Simulation summary

Crystal; Theory; Calculated electronic band gap [eV]
sulvanite Cu₃TaTe₄; HSE06; 1.86